DFT results

At the DFT (r2SCAN) level, LaPt5 (P6/mmm, #191) shows a small-sphere absorption in water over the 400–700 nm range of 13 μm²/μm³ and a small-sphere absorption in water over the 700–1350 nm range of 3.9 μm²/μm³.